DFT results

- FeB-type titanium monosilicide in Pnma, (100) surface, 13.1 Å thick: PET-OMat-S (machine-learned potential) surface formation energy 2.3 J/m^2
- TaNbN2 in P-6m2, (11-20) surface, 5.9 Å thick: PET-OMat-S (machine-learned potential) surface formation energy 2.2 J/m^2
- WGeSi in Ibam, (100) surface, 12.0 Å thick: LDA (remark: doubtful: it includes the strain energy of another functional's geometry) surface formation energy 2.3 J/m^2
- TiMo2 in Fmmm, (010) surface, 9.1 Å thick: EAM (force field) surface formation energy 1.9 J/m^2
- aluminium tantalate in I41md, (110) surface, 6.9 Å thick: GGA-PBEsol surface formation energy 1.3 J/m^2
- HgZnSSe in P3m1, (11-20) surface, 8.0 Å thick: GGA-PBEsol surface formation energy 0.2 J/m^2
- CuPt-ordered Ga2PAs in R3m, (11-20) surface, 7.8 Å film: LDA (remark: doubtful: it includes the strain energy of another functional's geometry) surface formation energy 0.9 J/m^2
- ilmenite CdSnO3 in R-3, (11-20) surface, 5.5 Å film: PET-OMAD-S+D3(BJ) (machine-learned potential) surface formation energy 1.4 J/m^2